Calculated properties

TaMo2 in Fd-3m; PBEsol+SOC; calculated energy band gap 0.00 eV
Mn3Al5 in Cmmm; PBEsol+DMFT; max. long-lived d moment (PM state) 2.304 μB; highest instantaneous on-site magnetic moment of the d electrons 2.782 μB
Au₂Mg₂Ca₃P₄ in P3̄m1; r²SCAN; R(589 nm) 36.43 %; n(589 nm) 3.957; extinction coefficient at 589 nm 0.571; n(193 nm) 1.407; extinction coefficient at 193 nm 2.156
Pd₄Sr₂As₃ in I4̄m2, +1% biaxial strain in the (001) plane, other dimensions held; PET-OMat-S (machine-learned potential); E_strain 2.155 meV/atom; half-trace of the in-plane stress tensor (compression negative) 1.590 GPa
Pt₅Pd₃Cr₂ in Pm, spins alternating (001) planes; vdW-DF2 (remark: doubtful: it includes the strain energy of another functional's geometry); energy referenced to the state obtained from a ferromagnetic (FM) initial guess -99.09 meV per Cr atom
Si₆Sn₅ in C2/c; PET-OMat-S (machine-learned potential) (remark: without LO-TO splitting); highest-frequency Γ mode without LO–TO splitting 351 cm⁻¹
Bi₂FeNb₆ in P6̄2m; OFR2 (remark: doubtful: it includes the strain energy of another functional's geometry); E_f 0.10 eV/atom
Sc₂K₂As₂O in I4/mmm; SCAN+rVV10 (remark: doubtful: it includes the strain energy of another functional's geometry); E_f -1.73 eV/atom
α-SnS in Pnma, +0.8% biaxial strain in the (001) plane; LC-ωPBE; calculated smallest direct gap 5.952 eV; vs observed: unstrained SnS (orthorhombic, Pnma): smallest direct gap = 1.3 eV
V₃CrP₄ in Pm, +2% biaxial strain in the (001) plane; HSE06; density of electronic states g(E) within roughly 0.2 eV on either side of the Fermi level 0.430 states/eV per atom; E_strain 8.112 meV/atom; half-trace of the in-plane stress tensor (compression negative) 4.307 GPa
Sr2AlNbO6 in Fm-3m, +2.25% biaxial strain in the (111) plane; r²SCAN; E_strain 14.31 meV/atom; half-trace of the in-plane stress tensor (compression negative) 8.354 GPa
MoAlO2 in R-3m, at 8 GPa; r²SCAN; density of electronic states g(E) within roughly 0.2 eV on either side of the Fermi level 0.243 states/eV per atom; mean Fermi speed 6.890 10⁵ m/s